Computed values

Within optB86b-vdW, a bilayer of PtSSe (Se-Pt-S from the bottom) on PtSSe (S-Pt-Se from the bottom) in AbC CaB stacking (sites lettered from the bottom, anions in capitals) (remark: not checked against measurements; sensitive to the choice of valence shells) is found to have an interlayer sliding energy measured from the AbC AbC registry of 93.59 meV per unit cell and a vertical distance between the nearest atomic planes of adjacent layers of 3.734 Å.